Within r²SCAN+D3(BJ), ZrS2 (space group R-3m) is found to have a length of lattice vector a of 3.673 Å, a c of 52.97 Å, a theoretical density of 3.751 g/cm³ and a mean nearest-neighbour (NN) spacing of 2.563 Å. Experiment gives ZrS2 (hexagonal, P-3m1) a density of 3.82 g/cm³ (298 K).

Y3Rh2Ag intermetallic (space group P4/mmm) (+1.5% equibiaxial strain in (001)) was studied in DFT-PBEsol, where its length of lattice vector a equals 3.463 Å, its c equals 10.40 Å, its theoretical density equals 7.724 g/cm³, its mean nearest-neighbour (NN) spacing equals 2.968 Å, its d_min(Y–first shell) equals 2.933 Å and its longest Y–X distance (X = first-shell neighbor) equals 3.463 Å.

Within r²SCAN+D3(BJ), 1T-TiS2 (space group P-3m1) (+2% uniaxial strain along [11-20]) is found to have a length of lattice vector a of 3.411 Å, a c of 5.676 Å, a theoretical density of 3.214 g/cm³, a mean nearest-neighbour (NN) spacing of 2.409 Å, a d_min(Ti–first shell) of 2.409 Å and a longest Ti–X distance (X = first-shell neighbor) of 2.428 Å. Experiment gives unstrained TiS2 (CdI2 type, P-3m1) a = 3.41 Å. Experiment gives unstrained TiS2 (P-3m1) a density of 3.22 g/cm³ (293 K).

Within DFT-r2SCAN, Th2NAsO (space group P3m1) (+1.5% equibiaxial strain in (0001)) is found to have a length of lattice vector a of 4.119 Å, a c of 6.913 Å, a theoretical density of 9.302 g/cm³, a mean nearest-neighbour (NN) spacing of 2.486 Å, a d_min(As–first shell) of 3.046 Å and a longest As–X distance (X = first-shell neighbor) of 3.596 Å.

Within DFT-r2SCAN, the magnesium cadmium sulfide Mg4CdS5 (space group I-4m2) is found to have a length of lattice vector a of 4.038 Å, a c of 28.46 Å, a theoretical density of 2.647 g/cm³ and a mean nearest-neighbour (NN) spacing of 2.461 Å.

Sr4As2ClBr (space group P2/m) (+2% biaxial strain in the (100) plane) was studied in DFT-r2SCAN, where its length of lattice vector a equals 7.616 Å, its lattice parameter b equals 4.624 Å, its c equals 8.010 Å, its theoretical density equals 3.870 g/cm³, its mean nearest-neighbour (NN) spacing equals 3.147 Å and its d_min(Cl–first shell) equals 3.334 Å.

LaPtGe2Si (space group I4mm) was studied in DFT-r2SCAN, where its length of lattice vector a equals 4.486 Å, its c equals 9.732 Å, its theoretical density equals 8.603 g/cm³ and its mean nearest-neighbour (NN) spacing equals 2.600 Å.

Zr2AgAl intermetallic (space group P4/mmm) (uniaxial [110] strain of +1%) was studied in DFT-r2SCAN, where its length of lattice vector a equals 3.077 Å, its c equals 8.208 Å, its theoretical density equals 6.779 g/cm³, its mean nearest-neighbour (NN) spacing equals 2.968 Å, its d_min(Ag–first shell) equals 3.010 Å and its longest Ag–X distance (X = first-shell neighbor) equals 3.077 Å.

Within DFT-r2SCAN, Ti2Ag intermetallic (space group I4/mmm) is found to have a length of lattice vector a of 2.942 Å, a c of 11.84 Å, a theoretical density of 6.598 g/cm³, a mean nearest-neighbour (NN) spacing of 2.830 Å, a d_min(Ti–first shell) of 2.791 Å and a longest Ti–X distance (X = first-shell neighbor) of 2.942 Å. When it is measured, a = 2.96, c = 11.85 Å (MoSi2 type (C11b), converted to the accepted unit cell).

VAu4 intermetallic (space group C2/m) was studied in DFT-PBEsol, where its length of lattice vector a equals 9.069 Å, its lattice parameter b equals 3.975 Å, its c equals 6.407 Å, its theoretical density equals 17.02 g/cm³, its mean nearest-neighbour (NN) spacing equals 2.798 Å and its β (conventional cell) equals 134.9 degrees.

Within DFT-r2SCAN, In7Sn2 (space group P-31m) (+0.8% biaxial strain in the (11-20) plane) is found to have a length of lattice vector a of 5.885 Å, a c of 8.093 Å, a theoretical density of 7.175 g/cm³, a mean nearest-neighbour (NN) spacing of 3.324 Å, a d_min(Sn–first shell) of 3.323 Å and a longest Sn–X distance (X = first-shell neighbor) of 3.420 Å.

Sb2S2Te (space group R-3m) (-1.5% equibiaxial strain in (0001)) was studied in r²SCAN+D3(BJ), where its length of lattice vector a equals 3.959 Å, its c equals 29.14 Å, its theoretical density equals 5.481 g/cm³, its mean nearest-neighbour (NN) spacing equals 2.759 Å, its d_min(Sb–first shell) equals 2.670 Å and its longest Sb–X distance (X = first-shell neighbor) equals 2.670 Å.

Within DFT-r2SCAN, Ta2Ru intermetallic (space group Fmmm) is found to have a length of lattice vector a of 4.495 Å, a lattice parameter b of 4.496 Å, a c of 9.782 Å, a theoretical density of 15.56 g/cm³, a mean nearest-neighbour (NN) spacing of 2.755 Å and a Ta–neighbour distance averaged over the 14 closest atoms of 2.964 Å.

Within DFT-r2SCAN, LiTiPdAl intermetallic (space group F-43m) is found to have a length of lattice vector a of 6.125 Å, a theoretical density of 5.441 g/cm³ and a mean nearest-neighbour (NN) spacing of 2.652 Å.

Within DFT-r2SCAN, the magnesium cadmium telluride MgCd2Te3 (space group Cmc21) is found to have a length of lattice vector a of 13.83 Å, a lattice parameter b of 7.984 Å, a c of 7.558 Å, a theoretical density of 5.029 g/cm³, a mean nearest-neighbour (NN) spacing of 2.811 Å and a d_min(Mg–first shell) of 2.796 Å.

BaNiPF (space group P4/nmm) was studied in DFT-r2SCAN, where its length of lattice vector a equals 4.066 Å, its c equals 9.061 Å, its theoretical density equals 5.454 g/cm³, its mean nearest-neighbour (NN) spacing equals 2.434 Å, its d_min(P–first shell) equals 2.259 Å and its longest P–X distance (X = first-shell neighbor) equals 2.259 Å.